First-principles data

yttrium cobalt germanide YCoGe2 (Cmcm), (100) top surface, current along [001], single crystal with fully diffuse surfaces
functional: r2SCAN + a Boltzmann size-effect model
remark: not checked against measurements; its bulk resistivity comes from a calculation that missed its lab check
thin-film resistivity at 295 K (5 nm thick): 21.9 μΩ cm
thin-film resistivity at 295 K (10 nm thick): 18.2 μΩ cm
thin-film resistivity at 295 K (20 nm thick): 16.1 μΩ cm

tantalum boride Ta3B4 (Immm), averaged over orientations, single crystal with fully diffuse surfaces
functional: r2SCAN + a Boltzmann size-effect model
remark: not checked against measurements; its bulk resistivity comes from a calculation that missed its lab check
thin-film resistivity at 295 K (5 nm thick): 19.7 μΩ cm
thin-film resistivity at 295 K (10 nm thick): 14.8 μΩ cm
thin-film resistivity at 295 K (20 nm thick): 12.2 μΩ cm
thin-film resistivity at 295 K (50 nm thick): 10.6 μΩ cm

intermetallic LuCu2 (Imma), (110) top surface, current along [1-11], single crystal with fully diffuse surfaces
functional: r2SCAN + a Boltzmann size-effect model
remark: not checked against measurements; its bulk resistivity comes from a calculation that missed its lab check
thin-film resistivity at 295 K (5 nm thick): 42.3 μΩ cm
thin-film resistivity at 295 K (10 nm thick): 31.9 μΩ cm
thin-film resistivity at 295 K (20 nm thick): 26.7 μΩ cm

monoclinic cobalt monogermanide, (001) top surface, current in that plane and perpendicular to [010], single crystal with fully diffuse surfaces
functional: r2SCAN + a Boltzmann size-effect model
remark: not checked against measurements; its bulk resistivity comes from a calculation that missed its lab check
thin-film resistivity at 295 K (5 nm thick): 71.9 μΩ cm
thin-film resistivity at 295 K (10 nm thick): 60.3 μΩ cm
thin-film resistivity at 295 K (20 nm thick): 54.6 μΩ cm

niobium boride Nb5B6 (Cmmm), (011) top surface, current along [100], single crystal with fully diffuse surfaces, with the a axis shorter than b
functional: r2SCAN + a Boltzmann size-effect model
remark: not checked against measurements; its bulk resistivity comes from a calculation that missed its lab check
thin-film resistivity at 295 K (5 nm thick): 22.3 μΩ cm
thin-film resistivity at 295 K (10 nm thick): 16.7 μΩ cm
thin-film resistivity at 295 K (20 nm thick): 13.7 μΩ cm

lanthanum copper silicide LaCu2Si2 (I4/mmm), averaged over orientations, single crystal with fully diffuse surfaces
functional: r2SCAN + a Boltzmann size-effect model
remark: not checked against measurements; its bulk resistivity comes from a calculation that missed its lab check
thin-film resistivity at 295 K (5 nm thick): 27.1 μΩ cm
thin-film resistivity at 295 K (10 nm thick): 20.2 μΩ cm
thin-film resistivity at 295 K (20 nm thick): 16.4 μΩ cm
thin-film resistivity at 295 K (50 nm thick): 14.2 μΩ cm